Computed values

At the r²SCAN on HSE06 geometries level, the Cr_i–Ge_Si center in diamond cubic Si (charge +1, spin 5/2, about C2v symmetry, nucleus: Si with 4 Si at 2.35 to 2.42 Å and 1 Cr at 2.74 Å, 2.74 Å from the atom with the most spin) (remark: the isotropic part lacks core polarization) shows an isotropic ²⁹Si hyperfine parameter A_iso of 2.14 MHz and an anisotropic HF interaction constant b for ²⁹Si (defined by A∥ = a + 2b) of -1.67 MHz.